Simulation summary

When BiAl3Te3 in Cm is calculated with r²SCAN+rVV10, the volume is 31.4 Å³ per atom.